Simulation summary

Crystal  Case  Method  Remark  Log10 of the total one-step unimolecular decomposition rate by way of monomers in s⁻¹ (100 °C)  Log10 of the total one-step unimolecular decomposition rate by way of monomers in s⁻¹ (200 °C)  Log10 of the total one-step unimolecular decomposition rate by way of monomers in s⁻¹ (300 °C)  Log10 of the total one-step unimolecular decomposition rate by way of monomers in s⁻¹ (400 °C)  Temperature at which the total one-step unimolecular decomposition rate by way of monomers reaches 0.01 s⁻¹ [°C]
gaseous Cu(iPr-amd)  10 Pa in 100 Pa of N2, iPr-amd: N,N'-diisopropylacetamidinate  unimolecular rate theory on ωB97M-V//PBE0-D3(BJ)  this method missed its lab check on main-group rates; the vapour is mostly oligomers, which may decompose faster; faster routes may be missing  -19.2  -9.6  -4.0  -0.7  355
gaseous Al(N(CH3)2)3  10 Pa mixed with 100 Pa of N2  unimolecular rate theory on ωB97M(2)//PBE0-D3(BJ)  the same calculation in ωB97M-V missed its lab check on main-group rates; the vapour is mostly oligomers, which may decompose faster; faster routes may be missing  -19.0  -10.5  -5.0  -1.2  375